First-principles data

rev-vdW-DF2//r2SCAN+rVV10 gives the reaction HfCp(NMe2)3 → Hf(C5H5)(NMe2)2* + NMe2* (HfCp(NMe2)3 = (cyclopentadienyl)tris(dimethylamido)hafnium) at a full inhibitor layer of HCOOH (bound by HCOOH → CHO2* + ½ H2; 7.4 per nm²), less one molecule per cell, on bare W(110) surface (1.48 nm² cell) (remark: not checked against measurements; from a constrained structure, not a true saddle; the inhibitors move aside, over an unknown barrier) a transition-state energy (relative to the separated reactants) of 2.96 eV, an activation barrier (from the adsorbed state) of 3.82 eV and a shift of the transition-state energy by the inhibitor (inhibited less uninhibited surface, each at its best site) of 5.34 eV.
optB88-vdW//r2SCAN+rVV10 predicts that the reaction [C6H5N]H* + MoO2Br2 → [C6H5N]MoO2Br* + HBr at a full inhibitor layer of aniline (bound by aniline + OH* → C6H6N* + H2O; 4.5 per nm²), less one molecule per cell, on amorphous Al2O3 with 7.2×10¹⁴ OH/cm² (1.11 nm² cell) (remark: not checked against measurements; one patch of a glass that a learned potential made; the slab has a lower form) has a transition-state energy (relative to the separated reactants) of 0.32 eV, an activation barrier (from the adsorbed state) of 1.06 eV, a reaction energy (from the separated reactants to the adsorbed products) of -0.17 eV and a reaction energy (from the separated reactants to the separated products) of 0.02 eV.
rev-vdW-DF2//r2SCAN+rVV10 predicts that the etch step (*Si)2SiBr2 + Br(g) → (*Si)SiBr3 + *Si• (Br• breaking the Si-Si back bond; once the site has reacted with 1 Br2) on Si(100)-(2×1):Br with one Br on each dimer atom (1.18 nm² cell) (remark: r2SCAN+rVV10 missed its lab check on barriers; a barrierless path may exist; a lower path may exist; includes the strain of a crowded layer; one ligand starts as a bridge to another atom; other bonds change too; semilocal DFT tends to lower or remove radicals' barriers; the saddle covers only part of the step; without the halogen atom's spin-orbit coupling) has a transition-state energy (relative to the separated reactants) of -0.04 eV.
optB88-vdW//r2SCAN+rVV10 predicts that the reaction [C4H9O3P]H* + Mo(NtBu)2(NMe2)2 → [C4H9O3P]Mo(NtBu)2(NMe2)* + HNMe2 (Mo(NtBu)2(NMe2)2 = bis(tert-butylimido)bis(dimethylamido)molybdenum) at a full inhibitor layer of butylphosphonic acid (bound by BuPO3H2 → PC4H10O3* + ½ H2; 5.9 per nm²), less one molecule per cell, on bare Mo(110) (1.54 nm² cell) (remark: not checked against measurements; from a constrained structure, not a true saddle; the reference layer relaxed to a lower form) has a transition-state energy (relative to the separated reactants) of 3.82 eV and an activation barrier (from the adsorbed state) of 4.74 eV.
rev-vdW-DF2//r2SCAN+rVV10 predicts that the reaction Ru(EtCp)2 → C14H17Ru* + H* (by C-H scission, on the surface's metal atoms; Ru(EtCp)2 = bis(ethylcyclopentadienyl)ruthenium) at a full inhibitor layer of dichlorodimethylsilane (bound by SiMe2Cl2 → SiC2H6Cl* + Cl*; 1.7 per nm²), less one molecule per cell, on clean TiN(100) (1.78 nm² cell) (remark: not checked against measurements; from a constrained structure, not a true saddle; its electronic state is in doubt; other bonds change too) has a transition-state energy (relative to the separated reactants) of -0.01 eV, an activation barrier (from the adsorbed state) of 1.19 eV and a shift of the transition-state energy by the inhibitor (inhibited less uninhibited surface, each at its best site) of -0.49 eV.
rev-vdW-DF2//r2SCAN+rVV10 predicts that the reaction O-H* + HfI4 → O-HfI3* + HI at a full inhibitor layer of trimethoxy(propyl)silane (bound by Si(nPr)(OMe)3 + H* → SiC5H13O2* + CH4O; 2.8 per nm²), less one molecule per cell, on amorphous SiO2 with 4.1×10¹⁴ OH/cm² (1.45 nm² cell) (remark: not checked against measurements; one patch of a glass that a learned potential made; the slab has a lower form) has a transition-state energy (relative to the separated reactants) of -0.45 eV, an activation barrier (from the adsorbed state) of 0.65 eV, a shift of the transition-state energy by the inhibitor (inhibited less uninhibited surface, each at its best site) of 0.14 eV, a reaction energy (from the separated reactants to the adsorbed products) of -0.82 eV and a reaction energy (from the separated reactants to the separated products) of -0.53 eV.
r2SCAN+rVV10 gives the reaction N-H* + Hf(NMe2)4 → N-Hf(NMe2)3* + HNMe2 (Hf(NMe2)4 = tetrakis(dimethylamido)hafnium) at a full inhibitor layer of acetylacetone (enol) (bound by Hacac + NH2* → C5H7O2* + NH3; 3.4 per nm²) on a-Si3N4 slab terminated by NH2 (4.3 nm⁻²) and NH (4.3 nm⁻²) (1.16 nm² cell) (remark: not checked against measurements; from a constrained structure, not a true saddle; its edge-sharing tetrahedra may be unusually reactive; one patch of a glass that a learned potential made; the slab has a lower form) a transition-state energy (relative to the separated reactants) of 4.83 eV, an activation barrier (from the adsorbed state) of 5.86 eV and a shift of the transition-state energy by the inhibitor (inhibited less uninhibited surface, each at its best site) of 5.74 eV.
rev-vdW-DF2//r2SCAN+rVV10 gives the reaction RuO4 → RuO3* + O* at a full inhibitor layer of pivalic acid (bound by tBuCOOH → C5H9O2* + ½ H2; 3.8 per nm²), less one molecule per cell, on bare Ru(0001) surface (1.57 nm² cell) (remark: not checked against measurements; an unconfirmed saddle; other bonds change too) a transition-state energy (relative to the separated reactants) of -4.54 eV and a shift of the transition-state energy by the inhibitor (inhibited less uninhibited surface, each at its best site) of 0.00 eV.
r2SCAN+rVV10 gives the reaction Si-CH3 + H2O → Si-OH + CH4 of one molecule with one Si-CH3 bond in hydrogenated amorphous silicon carbonitride (SiCN:H) with 39% H (modelled as Si36N22C28H54) (at one 1.87 Å bond picked as typical, with the attacked Si bonded to 2 N and 2 C, and the leaving C to 3 H and 1 Si at angles of 110°, 111° and 113° to the bond) (remark: barely checked against measurements; the glass is a bond-switching model; probably about 0.2 eV too low, to judge by coupled cluster on molecules) a transition-state energy (relative to the free gas and the empty glass) of 1.85 eV and an activation barrier (from the molecule's lowest state beside the bond) of 2.52 eV.
r2SCAN+rVV10 gives the reaction [CH3S]* + Hf(NMe2)4 → NMe2* + [CH3S]Hf(NMe2)3 (Hf(NMe2)4 = tetrakis(dimethylamido)hafnium) at a full inhibitor layer of methanethiol (bound by MeSH → CH3S* + ½ H2; 6.1 per nm²), less one molecule per cell, on bare Cu(111) surface (1.48 nm² cell) (remark: not checked against measurements) a transition-state energy (relative to the separated reactants) of -0.14 eV, an activation barrier (from the adsorbed state) of 0.65 eV, a reaction energy (from the separated reactants to the adsorbed products) of -0.42 eV and a reaction energy (from the separated reactants to the separated products) of 1.05 eV.
optB88-vdW//r2SCAN+rVV10 predicts that the reaction Ru(PhEt)(Et-chd) → Ru(PhEt)* + Et-chd (Ru(PhEt)(Et-chd) = (1-ethyl-1,4-cyclohexadiene)(ethylbenzene)ruthenium) on Cu2O(100) with 5.6 bridging OH per 100 Å² (model for the native oxide on copper) (1.43 nm² cell) (remark: r2SCAN+rVV10 missed its lab check on barriers; a higher saddle may lie on the way; a lower path may exist) has a transition-state energy (relative to the separated reactants) of 1.17 eV.
r2SCAN+rVV10 predicts that the reaction O-H* + HfI4 → O-HfI3* + HI (first ligand exchange) on hydroxylated (-111) surface of monoclinic HfO2, bearing 2.3 terminal and 2.3 bridging OH groups per square nanometre (1.31 nm² cell) (remark: this method missed its lab check on barriers; a higher saddle may lie on the way; a lower path may exist) has a transition-state energy (relative to the separated reactants) of -1.73 eV and a reverse barrier (from the adsorbed products) of 0.55 eV.